DFT results

formula, case, method, remark, result
N_Si in the vicinity of the SiO2/Si(001) interface, "depth 1.5 Å in Si (interface 2), 2 O + 2 Si coordination", HISS, one site in one model; one charge is only metastable; a nearby site is lower; a lower state of another sort isn't counted; includes a wider rearrangement of the stack; its rebonding leaves an atom further out short of a bond; the same calculation in HSE06 missed its lab check, Fermi energy relative to the Si VBM at which charge states -1 and -2 are equally stable 4.32 eV; Fermi energy relative to the Si VBM at which charge states -1 and -3 are equally stable 3.07 eV
Si monovacancy near the interface between HfSiO4 and Si(001), "on the Si side, 4.6 Å from interface 1 (HfSiO4 on the top (001) face of Si), site with 4 Si nearest neighbors", hybrid DFT (HSE06), one site in one model; a nearby site is lower; a lower state of another sort isn't counted; not converged with the cell's size; this method missed its lab check, Fermi energy relative to the Si VBM at which charge states +1 and 0 are equally stable 0.01 eV; CTL (+1/0) depth below the Si CBM 1.11 eV; +1/0 CTL referenced to the VBM of amorphous HfSiO4 2.82 eV; (+1/0) charge transition level below the CBM of amorphous HfSiO4 3.08 eV; Fermi energy relative to the Si VBM at which charge states 0 and -1 are equally stable 0.79 eV; CTL (0/-1) depth below the Si CBM 0.33 eV